Calculated properties

MoNbN$_2$ in P$\bar{6}$m2, hexagonal, neutral Mo vacancy, 36-atom cell, from the pure elements / PET-OMat-S (machine-learned potential) / formation energy 0.13 eV
ZnSn$_3$O$_4$ in Pmm2, orthorhombic / r2SCAN+D3(BJ) / lattice constant a 3.781 Å / lattice constant b 7.614 Å / lattice constant c 4.731 Å / density 5.919 g/cm³ / mean distance to the nearest neighbour 2.096 Å / mean spacing of the layers 4.731 Å
Ga$_3$In$_3$PAs$_5$ in P3m1, trigonal, C on the As site (site 2 of 5), 6.67% C / GGA-PBE / lattice constant a 4.128 Å / lattice constant c 20.54 Å / mean distance from the doped site to its 4 nearest neighbours 2.171 Å / change in volume per atom -3.512 %
γ-InSe in R3m / GGA-PBE / computed smallest direct gap 0.278 eV; vs experiment: smallest direct gap = 1.35 eV (rhombohedral)
TlInP2 in R3m / SevenNet-l3i5 (machine-learned potential) / shear modulus (Hill average) 28.94 GPa / Young's modulus (Hill average) 71.35 GPa / elastic constant C11 88.64 GPa / elastic constant C12 26.87 GPa / elastic constant C13 20.25 GPa / elastic constant C33 88.73 GPa
BiSb3Se3Te3 in Cm / PBE0@PBE (remark: doubtful: the step to a band edge, which was taken from another method's bands, may not hold here) / computed band gap 0.41 eV
S phase (Al$_2$CuMg), (001) slab, 3.5 Å film / r²SCAN / work function 4.16 eV
Zr2HfGeO8 in I-4 / GGA-PBE (remark: doubtful: it includes the strain energy of another functional's geometry) / energy of mixing from ZrGeO4 and ZrHfO4 in the I41/a structure -15.39 meV/atom
MoW$_2$Si$_6$, (001) thin film, about 10 Å thick ({100} on the underlying tetragonal axes), with Hf for the outermost W / GGA-PBE / mean distance to the nearest neighbour 2.565 Å / height between the outermost atoms 8.438 Å / distance from a replaced site to the nearest atom of the rest of the film 2.739 Å
Ge2Si in Cmcm, (001) surface, 9.9 Å film, hydrogen-capped / GGA-PBE / distance between the film's outermost nuclei other than H 7.357 Å / shortest distance between two atoms other than H 2.381 Å
nickel monosilicide (NiSi) in Pmmn, orthorhombic, (110) slab, 11.0 Å film / GGA-PBE / work function 4.74 eV; vs experiment: NiSi (Pnma): work function = 4.84 eV
(11$\bar{2}$0) delta-SnAu surface in P6$_3$/mmc, hexagonal, 8.6 Å film / PET-MAD-S 1.6 (machine-learned potential) / surface energy 0.76 J/m²
(11$\bar{2}$0) Zn$_2$CdMgS$_4$ surface in P3m1, trigonal, 9.8 Å film / GGA-PBE / electron affinity 3.61 eV
Sc7InN8 in C2/m, C substituting for N (site 1 of 3), 6.25% C / GGA-PBE / lattice constant a 11.14 Å / lattice constant b 6.419 Å / lattice constant c 5.584 Å / mean distance from the doped site to its 6 nearest neighbours 2.284 Å / change in volume per atom 0.725 %
Ta$_8$N$_5$ in P4/mmm, tetragonal / GGA-PBEsol / density of states within about 0.4 eV of the Fermi level 0.525 states/eV per atom
(11$\bar{2}$0) Cd$_2$MgO$_3$ surface in P3m1, trigonal, 8.7 Å film / HSE06 / ionization energy 6.39 eV